DFT results

| compound | space group | method | average Bader charge of Ra [e] | average Bader charge of Ir [e] | average Bader charge of C [e] | average Bader charge of N [e] |
|---|---|---|---|---|---|---|
| Ra3Ir(CN)3 | P63/m | DFT-r2SCAN | 1.50 | -0.41 | 0.31 | -1.67 |